{"formula": "Ti5MoZn4", "sg": "P4/mmm", "case": "(110) surface, 4.5 Å film", "xc": "SevenNet-l3i5 (machine-learned potential)", "surface energy σ [J/m^2]": 1.34}
{"formula": "monoclinic ZnCaP", "sg": "C2/m", "case": "(001) slab, t_film = 12.5 Å", "xc": "HSE06", "remark": "doubtful: it includes the strain energy of another functional's geometry", "surface energy σ [J/m^2]": 0.52}
{"formula": "scheelite-type calcium tungsten oxide", "case": "(101) slab, t_film = 9.5 Å", "xc": "HISS", "remark": "doubtful: it includes the strain energy of another functional's geometry", "surface energy σ [J/m^2]": 0.62}
{"formula": "orthorhombic Ta2ZrN4", "sg": "Cmcm", "xc": "r2SCAN+D3(BJ)", "ΔHf [eV per atom]": -1.50}
{"formula": "NiSe2V2O10", "sg": "P-1", "case": "neutral V vacancy, 30-atom cell", "xc": "SCAN+rVV10", "net spin magnetic moment per cell [μ_B]": 3, "largest local spin magnetic moment μ_spin [μ_B]": 1.051}
{"formula": "cubic RuCrTa2", "sg": "Fm-3m", "xc": "HSE06", "near-Fermi-level density of states (DOS, window half-width ≈ 0.4 eV) [states/eV per atom]": 0.179}
{"formula": "monoclinic Sn3Ge3Si2", "sg": "Pm", "case": "Tl atom occupying a Sn lattice site (next to 2 Ge, 1 Si and 1 Sn), 1/12 substitution", "xc": "PBEsol", "energy of substitution [eV]": 0.99}
{"formula": "trigonal In2AuNi", "sg": "P-3m1", "case": "(10-10) slab, t_film = 7.2 Å", "xc": "HSE06", "remark": "doubtful: it includes the strain energy of another functional's geometry", "surface energy σ [J/m^2]": 0.83}
{"formula": "rhombohedral AlZn3Sc4", "sg": "R-3m", "xc": "PET-OMAD-S (machine-learned potential)", "elastic constant C44 [GPa]": 37.20, "Poisson's ratio (Voigt–Reuss–Hill average)": 0.262, "longitudinal acoustic velocity (polycrystalline average) [km/s]": 5.355, "polycrystalline transverse sound velocity [km/s]": 3.042, "ΘD (elastic) [K]": 382.6}
{"formula": "orthorhombic GaAl2Cu2NiZrSc2", "sg": "Amm2", "xc": "r²SCAN", "near-Fermi-level density of states (DOS, window half-width ≈ 0.4 eV) [states/eV per atom]": 0.517, "Sc2ZrNiCu2Al3–Sc2ZrNiCu2Ga3 mixing energy (Amm2 endmembers as reference) [meV atom⁻¹]": -0.677}
{"formula": "BaNiGe2", "sg": "R-3m", "case": "(11-20) surface, 6.1 Å film", "xc": "r2SCAN+rVV10", "surface energy σ [J/m^2]": 0.87}
{"formula": "Ge2BiSb3Te8", "sg": "Pm", "xc": "optB88-vdW", "directional harmonic mean hole mass ⟨1/mh*⟩⁻¹ [m_e]": 0.104}
{"formula": "NbSn2S6", "sg": "P-31m", "case": "sheet, 1 layer", "xc": "LDA", "remark": "doubtful: the cells may differ in a second way, such as a distortion that only some of them made, so their differences needn't come from the stated change", "work function φ [eV]": 6.31}
{"formula": "Mo3WSe4Te4", "case": "neutral Mo-on-Se antisite (site 3 of 4) in a sheet, 72-site supercell", "xc": "r2SCAN+D3(BJ)-ATM", "remark": "doubtful: the cell isn't fully relaxed", "CBM depth below vacuum [eV]": 4.66}
{"formula": "L12 TaIr3", "sg": "Pm-3m", "case": "Cd substituting for Ta, 1 in 8", "xc": "LDA", "remark": "doubtful: it includes the strain energy of another functional's geometry", "energy of substitution [eV]": 3.33}
{"formula": "CrMoCN", "sg": "P-3m1", "xc": "PET-OMat-S (machine-learned potential)", "bulk modulus B [GPa]": 361}
{"formula": "orthorhombic Cu2Ba3O5", "sg": "Immm", "case": "(010) slab, t_film = 6.1 Å", "xc": "HSE06", "calculated energy band gap [eV]": 1.14}
{"formula": "IrRh2In3", "case": "(010) film, about 13 Å thick ({110} on the underlying cubic axes), with Tl for the outermost In", "xc": "r²SCAN", "work function φ [eV]": 4.50}
{"formula": "orthorhombic ZnCo2Hf2", "sg": "Immm", "case": "(100) slab, t_film = 8.0 Å", "xc": "PBEsol", "calculated energy band gap [eV]": 0.00}
{"formula": "tetragonal Au3TiMg2", "sg": "P4/mmm", "case": "(101) slab, t_film = 12.1 Å", "xc": "PBEsol", "near-Fermi-level density of states (DOS, window half-width ≈ 0.2 eV) [states/eV per atom]": 0.597, "DOS spin polarization near EF [%]": 11.87, "largest local spin magnetic moment μ_spin [μ_B]": 0.783}
{"formula": "GaS", "sg": "R-3m", "case": "Cr substituting for S, 12.5% Cr", "xc": "rVV10", "a [Å]": 3.661, "lattice constant c [Å]": 22.21, "average distance from the dopant site to its 3 nearest neighbors [Å]": 2.680, "volumetric strain based on volume per atom [%]": -4.364}
{"formula": "monoclinic Sn3Ir2", "sg": "C2/c", "case": "(010) slab, t_film = 9.0 Å", "xc": "PBEsol", "surface energy σ [J/m^2]": 1.13}
{"formula": "rhombohedral Mo2W3Ta2", "sg": "R-3m", "case": "(0001) slab, t_film = 12.9 Å", "xc": "r2SCAN+SOC", "work function φ [eV]": 4.10}
{"formula": "trigonal Zn6Au3La2", "sg": "P31m", "case": "neutral Zn vacancy (8-fold site), 33-atom host supercell, chemical potentials taken from the elemental phases", "xc": "BEEF-vdW", "remark": "doubtful: it includes the strain energy of another functional's geometry", "defect formation energy [eV]": 0.52}